{"compound": "amorphous Ga2O3", "system": "O atom (bonded to 3 Ga; 3.21 Å from the defect) at an O vacancy with one H 3.0 Å away (charge -1; as H on metal; the missing O was bonded to 3 Ga; the metals nearest to the vacant site are Ga at 1.0 Å, Ga at 1.8 Å, Ga at 2.5 Å, Ga at 3.0 Å and Ga at 3.2 Å)", "method": "HSE06 on r2SCAN geometries", "remark": "such values missed their lab check; a learned potential made the glass; metals trap two of the electrons; includes a lasting rearrangement of the glass", "C_Q (e²qQ/h) of ¹⁷O [MHz]": 7.08}
{"compound": "V_As near the interface of coherently strained In0.5Ga0.5As on InP(001)", "system": "0.8 Å into In0.5Ga0.5As from interface no. 1, site having 1 Ga and 3 In atoms as bonding partners", "method": "TASK", "remark": "one site in one model; the same calculation in HSE06 missed its lab check", "U_eff (q = +2) [eV]": -0.44, "U_eff (q = +1) [eV]": 1.25, "U_eff (q = 0) [eV]": -0.03}
{"compound": "tungstenite (S2W)", "space_group": "P6_3/mmc", "system": "carbon–carbon complex (C_S–C_S), 2H polytype, at the measured lattice, charge -2, D3h symmetry, local vibrational mode: the 4th highest of 5, shared by the defect's C and C", "method": "DFT (r2SCAN)", "harmonic frequency ω [cm-1]": 482, "wavenumber ν̃ in the harmonic approximation with both defect C atoms labelled with C-13 instead of C-12 [cm-1]": 468}
{"compound": "clean (001) surface of GaAs in the c(4×4)α reconstruction", "system": "reaction Sb(CH3)3(g) → Sb(CH3)2* + CH3* (dissociative adsorption; Sb(CH3)2 goes to the Ga atom and CH3 to the As atom) at the two atoms of one dimer (bare Ga and bare As), mid-block dimer, 1.28 nm² periodic cell", "method": "r2SCAN+rVV10", "d(Sb–Ga) at the TS (bond formed) [angstrom]": 2.63, "d(C–As) at the TS (bond formed) [angstrom]": 3.84, "R(Sb-C) in the transition-state geometry, bond broken [angstrom]": 3.22, "lower bound on the TS imaginary frequency [cm-1]": 68}
{"compound": "wurtzite GaN", "system": "aluminum–vacancy complex (Al_Ga–Va_N), total spin moment of 1 μB in the +2 charge state and 0 μB in the +1 charge state", "method": "DFT (r2SCAN)", "remark": "one charge is never the lowest (negative U); the pair isn't bound at some charges; one charge would lose its carrier to a band; such energies were too low in their lab check", "vertical emission energy for radiative capture of an electron by the defect in charge state +2 [eV]": 1.56, "vertical absorption energy for exciting a valence band electron to the defect at charge +2 [eV]": 0.80}
{"compound": "CH3C(C)NH2(a) → CH2C(C)NH2(a) + H(a) on CoSi2(110)-Co/Si", "method": "rev-vdW-DF2", "remark": "the barrier may be too low, as DFT didn't follow the whole path", "breaking C-H bond distance at the TS [angstrom]": 1.66, "transition-state imaginary-mode wavenumber with immobile slab atoms, sign dropped [cm-1]": 494, "net Bader charge of the adsorbate at the transition state [e]": -1.65, "zero-point energy correction to the forward activation energy [eV]": -0.14}
{"compound": "amorphous SiO2 with 4.1 OH per nm²", "system": "C atom (in a molecule with no bond to the surface; bonded to 3 H and C; one of 4 alike) of intact adsorbed SiH3(NiPr2), coverage 0.69 per nm²", "method": "PBEsol ΔSCF on r2SCAN+rVV10 geometries", "remark": "not checked against measurements; one small patch, and a learned potential made the glass; the surface is metastable, as it has a lower form; at best metastable, as a reacted form is lower", "C 1s core-level shift (CLS) from the line of C with bonds to 3 H and to C in gas-phase SiH3(NiPr2) [eV]": 0.05}
{"compound": "monoclinic HfO2", "space_group": "P2_1/c", "system": "nitrogen–tantalum complex (N_O–Ta_Hf), net charge 0, at the O lattice position having 4 Hf atoms 2.14 to 2.25 Å away", "method": "DFT (r2SCAN)", "remark": "such values missed their lab check, which had only other elements; the frozen core may make Hf's shifts 10 to 20% too large", "initial-state ΔBE(Hf 4f) vs. defect-free crystal (single atom at r = 2.6 Å from defect center) [eV]": -0.21, "initial-state ΔBE(Hf 4f) vs. defect-free crystal (single atom at r = 2.7 Å from defect center) [eV]": -0.19, "initial-state ΔBE(Hf 4f) vs. defect-free crystal (single atom at r = 3.0 Å from defect center) [eV]": -0.11, "initial-state ΔBE(Hf 4f) vs. defect-free crystal (single atom at r = 4.6 Å from defect center) [eV]": 0.12}
{"compound": "SiH3SiHSiH3 adsorbed on the Si-terminated (111) face of C54-type TiSi2 after preadsorption of 15.4 F atoms per nm²", "system": "slab area 1.36 × 10⁻¹⁴ cm² per cell", "method": "optB88-vdW//rev-vdW-DF2", "remark": "the same calculation in rev-vdW-DF2 missed its lab check on clean surfaces; the surface itself rearranges; the layer rearranges into a lower form than its reference; the layer has a lower arrangement that the search missed; may include a further rebuilding of the surface", "formation energy ΔEf with respect to gaseous SiH4 and H2 [eV]": 0.17, "adsorption energy relative to that on the clean surface (positive = destabilized) [eV]": 0.87}
{"compound": "monoclinic (P21/c) Hf0.5Zr0.5O2", "system": "clamped to the polar phase's (011) plane at -2% biaxial strain, in its own lowest orientation, one quasi-random Hf16Zr16O64 cell", "method": "DFT-PBEsol", "remark": "not checked against measurements", "total energy difference with respect to the Pca2_1 ferroelectric film [meV per formula unit]": -46.4}
{"compound": "isolated slab with 6 metal-atom layers built from bulk P21/c ZrO2 in the (-111) orientation", "system": "with 2 H2O taken up on each face, doped with 2 N for O and 1 O vacancy per 44 Å² cell, dopants in the second cation layer", "method": "r2SCAN+rVV10", "remark": "not checked against measurements; sensitive to the arrangement of H; the k-mesh can miss a band edge", "dopant-side surface ionization potential [eV]": 6.45, "ionisation energy of the far face [eV]": 6.22, "χ (dopant-side surface) [eV]": 3.11, "surface electron affinity on the side of the slab furthest from the dopant atoms [eV]": 2.88, "calculated energy band gap (counting any surface states) [eV]": 3.34}
{"compound": "CH3OH* → CH3O* + H* on ethylbenzene-precovered Ru(10-15) (1.8 molecules/nm²)", "system": "1.69 nm² cell, PhEt: ethylbenzene", "method": "RPBE//rev-vdW-DF2", "remark": "not checked against measurements", "reaction energy with each species adsorbed separately [eV]": -0.84}